Calculated properties

According to BLYP+D3, a Si_Al center (site 2 of 5) in monoclinic In₃Al₅PAs₇ in Cm (site fraction 1/15) (remark: doubtful: it includes the strain energy of another functional's geometry) has a substitutional energy of 2.10 eV.